{"formula": "V3Zn6Al2Ga", "sg": "C2/m", "case": "at 8 GPa", "xc": "PET-OMAD-S (machine-learned potential)", "lowest optical-branch frequency at the BZ center (negative for an imaginary mode) [cm⁻¹]": 124.1}
{"formula": "Ba3Sn2S7", "sg": "I4/mmm", "xc": "PET-OMat-S (machine-learned potential)", "lowest optical-branch frequency at the BZ center (negative for an imaginary mode) [cm⁻¹]": 28.40}
{"formula": "BaLaZn3In", "sg": "P3m1", "xc": "r2SCAN meta-GGA", "lowest optical-branch frequency at the BZ center (negative for an imaginary mode) [cm⁻¹]": 44.00}
{"formula": "TaNb2Ru2N5", "sg": "P3m1", "xc": "SevenNet-l3i5 (machine-learned potential)", "lowest optical-branch frequency at the BZ center (negative for an imaginary mode) [cm⁻¹]": -153.8}